crystal  symmetry  method  result
rhombohedral Y6UO12  R-3  HSE06  ion-clamped dielectric constant 3.88; optical index n 1.97; optical birefringence 0.055; normal-incidence reflectivity from ε_∞ 0.107; high-frequency polarizability α_∞ 31.3 Å³ per formula unit
orthorhombic MnScInS3  Cmcm  HSE06  ion-clamped dielectric constant 7.96; optical index n 2.82; optical birefringence 0.037; normal-incidence reflectivity from ε_∞ 0.227; high-frequency polarizability α_∞ 22.1 Å³ per formula unit
Cu2AsPO7  Cm  HSE06  ion-clamped dielectric constant 3.28; optical index n 1.81; optical birefringence 0.146; normal-incidence reflectivity from ε_∞ 0.083; high-frequency polarizability α_∞ 13.2 Å³ per formula unit
trigonal YCu2InO4  P-3m1  HSE06  ion-clamped dielectric constant 4.25; optical index n 2.06; optical birefringence 0.154; normal-incidence reflectivity from ε_∞ 0.120; high-frequency polarizability α_∞ 14.4 Å³ per formula unit
CaLa2Ta2N6  I4/mmm  r2SCAN  ion-clamped dielectric constant 9.41; ionic dielectric constant 63.7; optical index n 3.07; optical birefringence 0.510; normal-incidence reflectivity from ε_∞ 0.258; high-frequency polarizability α_∞ 28.6 Å³ per formula unit
wurtzite-kesterite Ag2ZnSiS4  -  r2SCAN  ion-clamped dielectric constant 5.82; ionic dielectric constant 2.73; optical index n 2.41; optical birefringence 0.066; normal-incidence reflectivity from ε_∞ 0.171; high-frequency polarizability α_∞ 24.5 Å³ per formula unit
orthorhombic Pb3O2Br2  Pnma  HSE06  ion-clamped dielectric constant 5.01; optical index n 2.24; optical birefringence 0.035; normal-incidence reflectivity from ε_∞ 0.146; high-frequency polarizability α_∞ 24.0 Å³ per formula unit
triclinic BaNpO4(OH)·H2O  P-1  HSE06  ion-clamped dielectric constant 3.08; optical index n 1.76; optical birefringence 0.115; normal-incidence reflectivity from ε_∞ 0.075; high-frequency polarizability α_∞ 14.1 Å³ per formula unit
trigonal CuCoCrF6  P-31c  HSE06  ion-clamped dielectric constant 2.83; optical index n 1.68; optical birefringence 0.056; normal-incidence reflectivity from ε_∞ 0.065; high-frequency polarizability α_∞ 9.68 Å³ per formula unit
rhombohedral Ba3MgRhO6  R-3c  HSE06  ion-clamped dielectric constant 4.56; optical index n 2.13; optical birefringence 0.064; normal-incidence reflectivity from ε_∞ 0.131; high-frequency polarizability α_∞ 21.7 Å³ per formula unit
trigonal SrMg2F6  P-31m  r2SCAN  ion-clamped dielectric constant 1.96; ionic dielectric constant 4.04; optical index n 1.40; optical birefringence 0.000; normal-incidence reflectivity from ε_∞ 0.028; high-frequency polarizability α_∞ 7.07 Å³ per formula unit
tetragonal K3SiF7  P4/mbm  HSE06  ion-clamped dielectric constant 1.90; optical index n 1.38; optical birefringence 0.007; normal-incidence reflectivity from ε_∞ 0.025; high-frequency polarizability α_∞ 8.83 Å³ per formula unit